Computed values

DFT (PBEsol) gives Ca2CuNiO6 in P4/mmm a density of states within about 0.2 eV of the Fermi level of 0.875 states/eV per atom and a spin polarisation near the Fermi level of -54.26 %.
rev-vdW-DF2 gives TaPt2Se6 in C2/m a density of states within about 0.2 eV of the Fermi level of 0.474 states/eV per atom.
DFT (PBEsol) gives SiSn in Cm (-2% uniaxial strain along [010]) a density of states within about 0.2 eV of the Fermi level of 0.101 states/eV per atom, an energy relative to the unstrained cell of 3.134 meV/atom and a uniaxial stress, positive in tension of -1.766 GPa.
DFT-LDA gives ZnGeN2 in P-6m2 a density of states within about 0.2 eV of the Fermi level of 0.356 states/eV per atom, an elastic constant C11 of 40.15 GPa, an elastic constant C12 of 550.7 GPa, an elastic constant C13 of -2.95 GPa, an elastic constant C33 of 105.8 GPa and an elastic constant C44 of 2.25 GPa.
DFT (PBE) gives VTaTi2Si4 in Pmmm (+2.4% uniaxial strain along [100], other dimensions held) a density of states within about 0.2 eV of the Fermi level of 0.611 states/eV per atom.
DFT-LDA gives Co4Nb3Ti in P4/mmm (+2% biaxial strain in the (001) plane) a density of states within about 0.2 eV of the Fermi level of 1.630 states/eV per atom and a largest spin moment on one atom of 0.007 μB.
DFT-LDA predicts that a two-dimensional structure of TaS2 has a density of states within about 0.2 eV of the Fermi level of 0.737 states/eV per atom and a mean in-plane Young's modulus of the sheet of 110.7 N/m.
DFT-LDA predicts that TiSi in Cmmm (-1.5% biaxial strain in the (001) plane) has a density of states within about 0.2 eV of the Fermi level of 0.520 states/eV per atom.
DFT (PBEsol) gives ThAu in Cmcm (+3% biaxial strain in the (001) plane, other dimensions held) a density of states within about 0.2 eV of the Fermi level of 1.132 states/eV per atom, a mean Fermi velocity of 3.150 10⁵ m/s, an energy relative to the unstrained cell of 28.77 meV/atom and a mean in-plane stress, positive in tension of 5.750 GPa.
DFT (PBEsol) predicts that Nb2Ta2HfC5 in R-3m (-4.5% biaxial strain in the (0001) plane) has a density of states within about 0.2 eV of the Fermi level of 0.310 states/eV per atom.
DFT-LDA predicts that ZrN in Fm-3m (on the lattice of TiN) has a density of states within about 0.2 eV of the Fermi level of 0.251 states/eV per atom and a mean Fermi velocity of 12.44 10⁵ m/s.
DFT (PBEsol) gives GaAgY2 in P4/mmm (at 6 GPa) a density of states within about 0.2 eV of the Fermi level of 0.645 states/eV per atom.
DFT-LDA predicts that NbO2 in I41/amd (+3% uniaxial strain along [001]) has a density of states within about 0.2 eV of the Fermi level of 0.253 states/eV per atom, an energy relative to the unstrained cell of 8.508 meV/atom and a uniaxial stress, positive in tension of 7.987 GPa.
DFT (PBE) predicts that W2NbSi6 in Fmmm (+1% uniaxial strain along [001]) has a density of states within about 0.2 eV of the Fermi level of 0.268 states/eV per atom.
SCAN predicts that VCsO2 in P4/mmm (remark: not the ground state) has a density of states within about 0.2 eV of the Fermi level of 0.758 states/eV per atom, a mean Fermi velocity of 2.849 10⁵ m/s, a spin polarisation near the Fermi level of 57.14 % and a largest spin moment on one atom of 2.656 μB.
r2SCAN meta-GGA predicts that SnWO4 in P4/mmm has a density of states within about 0.2 eV of the Fermi level of 0.663 states/eV per atom.
DFT-LDA predicts that AlNb6P in Pm-3 has a density of states within about 0.2 eV of the Fermi level of 1.094 states/eV per atom.
RPBE gives NiCoW2 in Pmmm a density of states within about 0.2 eV of the Fermi level of 0.713 states/eV per atom and a mean Fermi velocity of 3.604 10⁵ m/s.
AM05 predicts that ordered Fe2In0.5Al0.5B2 in Cmmm (remark: not the ground state) has a density of states within about 0.2 eV of the Fermi level of 0.500 states/eV per atom, a spin polarisation near the Fermi level of -14.58 % and a largest spin moment on one atom of 1.284 μB.
rev-vdW-DF2 predicts that ZrSnSe4 in Cmmm (at 6 GPa) has a density of states within about 0.2 eV of the Fermi level of 0.211 states/eV per atom.
rSCAN predicts that MoTaS3Se in P3m1 (+1% biaxial strain in the (0001) plane) has a density of states within about 0.2 eV of the Fermi level of 0.427 states/eV per atom.
DFT (PBEsol) predicts that BiSi3 in Im-3m (+1% biaxial strain in the (001) plane) has a density of states within about 0.2 eV of the Fermi level of 0.549 states/eV per atom, an energy relative to the unstrained cell of 2.463 meV/atom and a mean in-plane stress, positive in tension of 2.028 GPa.
r²SCAN+rVV10 gives ZnCuSc in Cmcm a density of states within about 0.2 eV of the Fermi level of 0.513 states/eV per atom.
DFT (PBEsol) gives Co2IrTi in P4/mmm a density of states within about 0.2 eV of the Fermi level of 1.067 states/eV per atom and a mean Fermi velocity of 3.090 10⁵ m/s.